Calculated properties

[r²SCAN+rVV10] Al₄Mg [#194]: average volume per atom = 17.0 Å³ per atom
[r2SCAN meta-GGA] LiTi2N3 [Immm]: high-frequency dielectric constant = 13.23, frequency of the lowest-lying optic mode at the zone centre = 136 cm^-1, highest zone-centre phonon wavenumber with the longitudinal-optical (LO) correction = 731 cm^-1, mean polar phonon frequency = 156 cm^-1
[r2SCAN meta-GGA] BaSn2(BO3)2 [P-3]: density = 4.18 g/cc, cohesive energy Ec = 5.80 eV atom⁻¹
[r²SCAN+rVV10] TeSeO₄ [#4]: density = 5.30 g/cc, energy relative to competing phases = 29 meV/atom, cohesive energy Ec = 3.69 eV atom⁻¹; vs experiment: TeSeO4 (Cc): density = 4.927 g/cm³ (X-ray diffraction)
[r2SCAN meta-GGA] ScCa₃O₃N [#123]: density = 3.60 g/cc, energy relative to competing phases = 86 meV/atom, cohesive energy Ec = 5.82 eV atom⁻¹
[r²SCAN+rVV10] Cu₂BaNaAs₂ [#164]: enthalpy of formation = -0.60 eV atom⁻¹
[r2SCAN meta-GGA] CdBrF [#62]: density = 5.23 g/cc, energy relative to competing phases = 46 meV/atom, cohesive energy Ec = 2.83 eV atom⁻¹
[r2SCAN meta-GGA] Li2RhPb [F-43m]: width of the photon-energy interval showing hyperbolic behaviour = 0.00 eV, chroma in the L*a*b* color space = 10, CIE L* = 81, a* (CIE 1976 L*a*b*) = 0.00, CIELAB b* = 10, minimum plasma frequency over polarization directions = 6.41 eV